Calculated properties

Q: What does HSE give for AgSn2 (space group #58) (remark: doubtful: it includes the strain energy of another functional's geometry)?
A: The ΔHf is 0.17 eV per atom.

Q: What does GGA-PBEsol give for Na2AlGaS4 (space group #82)?
A: The ΔHf is -1.10 eV per atom.

Q: What does AM05 give for NaInS2 (space group #166)?
A: The ΔHf is -0.96 eV per atom.

Task: estimate the GGA-PBEsol result for Cd3Sc3P3SeS2 (space group #8).
Answer: ΔHf -0.81 eV per atom

Task: estimate the PET-MAD-S 1.6+D3(BJ) (machine-learned potential) result for Ga4SiGeSe2 (space group I-4).
Answer: ΔHf -0.31 eV per atom

Q: What does PET-OMAD-S (machine-learned potential) give for V2MoN3 (space group R32)?
A: The ΔHf is -1.18 eV per atom.

Task: estimate the r²SCAN result for Ag2Zn2In2TeSe5 (space group #1).
Answer: ΔHf -0.58 eV per atom

Q: What does r²SCAN give for LuCuGa (space group P63/mmc)?
A: The ΔHf is -0.55 eV per atom.

Task: estimate the r²SCAN result for Sn3Ge4 (space group #166).
Answer: ΔHf 0.04 eV per atom

Q: What does SevenNet-l3i5+D3(BJ) (machine-learned potential) give for Sr2ScO3Cl (space group P4/nmm)?
A: The ΔHf is -3.15 eV per atom.

Q: What does GGA-PBEsol give for Sc4ZrTi3In4 (space group #12)?
A: The ΔHf is -0.27 eV per atom.

Q: What does PET-OMAD-S (machine-learned potential) give for Rh3Ag (space group #65)?
A: The ΔHf is 0.24 eV per atom.

Task: estimate the GGA-PBEsol result for Ag2PdSn (space group Amm2).
Answer: ΔHf -0.05 eV per atom

Task: estimate the r2SCAN+SOC result for BaZnAlSi2 (space group #119).
Answer: ΔHf -0.29 eV per atom

Q: What does rev-vdW-DF2 give for Hf2S3Se (space group Pm)?
A: The ΔHf is -1.71 eV per atom.

Task: estimate the TM result for CaSe2 (space group #63).
Answer: ΔHf -1.22 eV per atom